r2SCAN run on tetragonal IrLa2O2P2Ru (space group P-4m2) finished: spectral width of the hyperbolic regime = 0.50 eV, avg. Im ε_inter for λ from 800 to 2500 nm = 2.1
r2SCAN run on orthorhombic Cu2PdZn8 (space group Imm2) finished: spectral width of the hyperbolic regime = 0.00 eV, avg. Im ε_inter for λ from 800 to 2500 nm = 42
r2SCAN run on orthorhombic Ca3P4Pd4 (space group Pmmm) finished: spectral width of the hyperbolic regime = 0.00 eV, avg. Im ε_inter for λ from 800 to 2500 nm = 22
r2SCAN run on orthorhombic Au2BiIn (space group Pmmn) finished: spectral width of the hyperbolic regime = 0.00 eV, avg. Im ε_inter for λ from 800 to 2500 nm = 65
r2SCAN run on orthorhombic BaPtZn4 (space group Pmma) finished: spectral width of the hyperbolic regime = 0.00 eV, avg. Im ε_inter for λ from 800 to 2500 nm = 39
r2SCAN run on Mg8In2Ga3 (space group Cmmm) finished: spectral width of the hyperbolic regime = 0.00 eV, avg. Im ε_inter for λ from 800 to 2500 nm = 34
r2SCAN run on ScAu4In (space group C2/m) finished: spectral width of the hyperbolic regime = 0.00 eV, avg. Im ε_inter for λ from 800 to 2500 nm = 32
r2SCAN+rVV10 run on monoclinic Br4OOsTl (space group C2/m) finished: spectral width of the hyperbolic regime = 0.65 eV, avg. Im ε_inter for λ from 800 to 2500 nm = 8.9
r2SCAN run on rhombohedral Mg3Pd4 (space group R-3) finished: spectral width of the hyperbolic regime = 0.00 eV, avg. Im ε_inter for λ from 800 to 2500 nm = 37
r2SCAN run on tetragonal Ba2IrPd3Sb4 (space group P-4m2) finished: spectral width of the hyperbolic regime = 0.06 eV, avg. Im ε_inter for λ from 800 to 2500 nm = 27
r2SCAN run on orthorhombic Ga6LaMg (space group Pmm2) finished: spectral width of the hyperbolic regime = 0.00 eV, avg. Im ε_inter for λ from 800 to 2500 nm = 83
r2SCAN run on tetragonal CuTa2 (space group I4/mmm) finished: spectral width of the hyperbolic regime = 0.00 eV, avg. Im ε_inter for λ from 800 to 2500 nm = 38
r2SCAN run on Ti3Ir2Zn (space group P-3m1) finished: spectral width of the hyperbolic regime = 0.00 eV, avg. Im ε_inter for λ from 800 to 2500 nm = 39
r2SCAN run on orthorhombic BaCuMgSe3 (space group Cmcm) finished: spectral width of the hyperbolic regime = 0.00 eV, avg. Im ε_inter for λ from 800 to 2500 nm = 7.1
r2SCAN run on orthorhombic AlCrO8Pt2 (space group Immm) finished: spectral width of the hyperbolic regime = 0.00 eV, avg. Im ε_inter for λ from 800 to 2500 nm = 6.6
r2SCAN run on tetragonal GaRh2SnSr (space group P4/nmm) finished: spectral width of the hyperbolic regime = 0.00 eV, avg. Im ε_inter for λ from 800 to 2500 nm = 38